Calculated properties

| crystal | case | method | remark | result |
|---|---|---|---|---|
| N/Ru(10-11) penetration TS | the most weakly bound atom of an adsorbed layer of 10.6 N atoms/nm² (7 per cell), with the others left on the surface, between its most stable site up to 2.15 Å deep and that 2.15 to 4.3 Å deep | rev-vdW-DF2 | - | N vib. freq. (fixed host, lower of 2 modes ⊥ to path) 756 cm-1; vibrational wavenumber of N in the frozen host (upper of two modes normal to the path) 768 cm-1 |
| first intermediate in the aqueous cleavage of the Si-O bond of Si(CH3)F2-OSiH3 (a cluster model of a low-k organosilicate) by acid hydrolysis with H3O⁺ | 3 further explicit waters, etchant at 1 mol/L, associative path; at this point: adduct | B3LYP-D4/C-PCM | - | r(Si–O_leaving) 1.679 angstrom |
| gaseous AsH(tBu) | name: (tert-butyl)hydridoarsenic | binary-encounter-Bethe (BEB) theory on G0W0 levels//ωB97X-D3(BJ) | not checked against measurements | electron-impact total ionization cross section (TICS) at 70 eV 16.5 Å²; electron-impact total ionization cross section (TICS) at 100 eV 15.7 Å²; electron-impact total ionization cross section (TICS) at 200 eV 12.0 Å²; electron-impact total ionization cross section (TICS) at 500 eV 6.85 Å²; electron-impact total ionization cross section (TICS) at 1000 eV 4.10 Å² |
| reaction AlH3(N(CH3)3)* → AlH2(N(CH3)3)* + H* on Al-terminated RuAl(100) precovered with 13.0 F per nm² | 1.07 nm² cell | harmonic transition-state theory on r2SCAN+rVV10//rev-vdW-DF2 | the same calculation in rev-vdW-DF2 missed its lab check on clean surfaces' barriers; the surface itself rearranges; the layer rearranges into a higher form than its reference, and a lower one may exist; no saddle, as the path falls straight to the products; may be too fast, as any rise to the separated fragments isn't counted | log10 of the reactive sticking coefficient at 300 °C, neglecting site blocking by the layer 0.0 |